DFT results

formula & symmetry & system & theory & electric field gradient V$_{zz}$ at the Co site [10²¹ V/m²] & asymmetry parameter of the electric field gradient at the cobalt site & absolute value of the ⁵⁹Co quadrupolar coupling [MHz] & position of the highest-frequency line in the Co-59 NQR spectrum [MHz] \\
\hline
CoGeY & Pnma, no. 62 & element: Co & DFT-PBEsol & 3.99 & 0.64 & 40.48 & 8.31 \\